First-principles data

When AlAs:Se (F-43m, N_Se = 3.4×10²⁰ cm⁻³, 1.56% of As sites) (periodic dopants in charge state q = 0, undoped lattice parameters from r2SCAN, w/o SOC) is calculated with HSE06 on r2SCAN geometries (remark: not checked against measurements), the number of free electrons per dopant is 1 and the calculated band gap of the undoped host is 2.086 eV. We ran HSE06 on r2SCAN geometries on ZnSe:I (F-43m, N_I = 6.9×10²⁰ cm⁻³, 3.12% of Se sites) (periodic dopants in charge state q = 0, undoped lattice parameters from r2SCAN, w/o SOC) (remark: not checked against measurements) and found that its number of free electrons per dopant is 1 and its calculated band gap of the undoped host is 2.381 eV.